AlN(0001), with NH2 on three in four of the top Al atoms and NH3 on the rest, reaction N-H* + SiMe2(NMe2)2 → N-SiMe2(NMe2)* + HNMe2 (SiMe2(NMe2)2 = bis(dimethylamino)dimethylsilane), 1.00 nm² cell, gas at 10 Pa | transition-state theory on HSE06-D3(BJ)//r2SCAN+rVV10 (remark: r2SCAN+rVV10 missed its lab check on sticking probabilities; includes a surface proton's move; the polar slab has an unscreened field) | log10(r_net / s⁻¹) per site at 150 °C, competing reactions neglected -29.7 | log10(r_net / s⁻¹) per site at 250 °C, competing reactions neglected -25.0 | log10(r_net / s⁻¹) per site at 350 °C, competing reactions neglected -21.7 | log10(r_net / s⁻¹) per site at 450 °C, competing reactions neglected -19.3
CO on Si-terminated tetragonal MoSi2(112) with 15.7 preadsorbed Si atoms/nm², supercell area of 1.65 nm² | RPBE//rev-vdW-DF2 (remark: the same calculation in rev-vdW-DF2 missed its lab check on clean surfaces; the surface itself rearranges; the layer rearranges into a lower form than its reference; the search may have missed a lower arrangement of the layer; the layer is metastable; the clean surface's cell may differ in width) | adsorption energy difference from the bare surface (positive if weaker) -0.32 eV
gas-phase reaction Hf(MeCp)2Me(OMe) + HF → Hf(MeCp)MeF(OMe) + MeCpH | r2SCAN-D4//PBE0-D3(BJ) (remark: not checked against measurements) | enthalpy of reaction at 298 K -57.0 kJ/mol
amorphous In2O3, O atom (bonded to 4 In at 2.08 to 2.21 Å), defect-free, quenched sample 3 | HSE06 on r2SCAN geometries (remark: such values missed their lab check; a learned potential made the glass) | electric quadrupole coupling constant C_Q of the O-17 nucleus -1.74 MHz